Computed values

We ran HLE16 on H4CoO2Br2 in C2/m and found that its magnetization M is 0.33 μB per atom. We ran PBEsol on BaTlO₆I in P312, #149 and found that its lowest optical phonon frequency at Γ (imaginary shown as negative) is 61.98 cm^-1.